Calculations on Fe4GaAl5 (space group Pmmm) with DFT-r2SCAN yield a nearest neighbours (Fe–Al) of 2.48 Å, a nearest neighbours (Fe–Fe) of 2.51 Å and a nearest neighbours (Ga–Al) of 2.68 Å. Calculations on monoclinic AlGaLa (space group #12) with DFT-r2SCAN yield a nearest neighbours (Ga–Al) of 2.59 Å and a nearest neighbours (La–Ga) of 3.15 Å. Calculations on hexagonal V₂Nb₃Ge₃ (space group #193) with DFT-r2SCAN yield a nearest neighbours (V–V) of 2.53 Å, a nearest neighbours (V–Ge) of 2.61 Å and a nearest neighbours (Nb–Ge) of 2.63 Å. With DFT-r2SCAN, we obtain for AgInGeO4 (space group I-4) a nearest neighbours (Ge–O) of 1.75 Å, a nearest neighbours (In–O) of 2.05 Å and a nearest neighbours (Ag–O) of 2.38 Å. Calculations on monoclinic Ga₂Pt₈Mn (space group #12) with DFT-r2SCAN yield a nearest neighbours (Pt–Ga) of 2.51 Å and a nearest neighbours (Mn–Pt) of 2.65 Å. With DFT-r2SCAN, we obtain for orthorhombic Ga₂Y₄O₉ (space group #60) a nearest neighbours (Ga–O) of 1.87 Å and a nearest neighbours (Y–O) of 2.22 Å. Calculations on tetragonal ZnIrFeTi (space group #119) with DFT-r2SCAN yield a nearest neighbours (Fe–Zn) of 2.62 Å, a nearest neighbours (Ti–Fe) of 2.62 Å and a nearest neighbours (Ti–Ir) of 2.62 Å. With r2SCAN+rVV10, we obtain for GeNTe (space group Cm) a nearest neighbours (N–N) of 1.09 Å and a nearest neighbours (Ge–Te) of 2.73 Å.